First-principles data

r2SCAN predicts that Ga4In3P6As in R3m (-3% biaxial strain parallel to (0001)) has a strain energy of 22.46 meV/atom and an average of the two in-plane principal stresses (tension taken as positive) of -5.469 GPa.
r2SCAN gives AuLuGe in P63mc (uniaxial strain ε = +2% along [1-100]) a strain energy of 2.750 meV/atom and a uniaxial stress (+ tensile, − compressive) of 2.145 GPa.
PET-OMat-S (machine-learned potential) gives α-PtTi (+1.12% [100]/[010] shear strain) a strain energy of 0.342 meV/atom and a shear stress of 0.637 GPa.
PET-MAD-S 1.6 (machine-learned potential) gives KTlPb2Cl6 in R3 (+2% biaxial strain in the (10-10) plane) a strain energy of 1.660 meV/atom and an average of the two in-plane principal stresses (tension taken as positive) of 0.405 GPa.